Calculated properties

ditungsten carbide (W2C) (space group P-31m), dissolved Y, rich limits set by the pure elements or spontaneous vacancies, ignoring other compounds by PBEsol on r²SCAN geometries (remark: the same calculation in r2SCAN missed its lab check) → Q (V_W mechanism, equilibrium, W-rich, from the most stable site) 4.91 eV, Q (V_W mechanism, equilibrium, C-rich, from the most stable site) 4.80 eV